[LAK] K₂Cu (space group P6/mmm, No. 191): near-Fermi-level density of states (DOS, window half-width ≈ 0.2 eV) = 0.392 states/eV per atom, mean Fermi velocity ⟨vF⟩ = 6.420 10⁵ m/s
[r²SCAN+SOC] Ba₂NiAg₃Si₂ (space group P3m1, No. 156): near-Fermi-level density of states (DOS, window half-width ≈ 0.2 eV) = 0.421 states/eV per atom